{"compound": "Rh2IrS6", "space_group": "C2/m", "method": "r2SCAN", "Rh 4d partial density of states at the Fermi level per eV per Rh atom": 0.28, "Ir 5d partial density of states at the Fermi level per eV per Ir atom": 0.22, "S 3p partial density of states at the Fermi level per eV per S atom": 0.20}
{"compound": "GeTeSe", "space_group": "P21/m", "method": "r2SCAN+rVV10", "Ge 4s partial density of states at the Fermi level per eV per Ge atom": 0.008, "Ge 4p partial density of states at the Fermi level per eV per Ge atom": 0.014, "Te 5s partial density of states at the Fermi level per eV per Te atom": 0.002, "Te 5p partial density of states at the Fermi level per eV per Te atom": 0.038, "Se 4p partial density of states at the Fermi level per eV per Se atom": 0.018}
{"compound": "Mg4Ni", "space_group": "Ibam", "method": "r2SCAN", "Ni 3d partial density of states at the Fermi level per eV per Ni atom": 0.35}
{"compound": "Pt5SnP", "space_group": "P4/mmm", "method": "r2SCAN", "Pt 5d partial density of states at the Fermi level per eV per Pt atom": 0.26, "Sn 5s partial density of states at the Fermi level per eV per Sn atom": 0.052, "Sn 5p partial density of states at the Fermi level per eV per Sn atom": 0.36, "P 3p partial density of states at the Fermi level per eV per P atom": 0.16}